{"formula": "3C-SiC:S (F-43m, 1.56% of Si sites, [S] = 7.6×10²⁰ cm⁻³)", "case": "periodic doping, neutral charge state, lattice vectors held at pristine r2SCAN values, -43m symmetry at the dopant", "xc": "DFT-r2SCAN", "remark": "not checked against measurements; another form is close in energy, and other methods may prefer it", "mean radius R1 of the first coordination shell of S [Å]": 1.819, "distance of S from the ideal lattice position [Å]": 0.00, "mean undoped-host bond length at the substitution site [Å]": 1.887, "average relative change in lattice parameter for an unconstrained cell [%]": -0.081, "relative change in lattice parameter per unit dopant concentration [Å3]": -1.07, "calculated bandgap shift caused solely by the dopants' lattice strain [eV]": -0.002}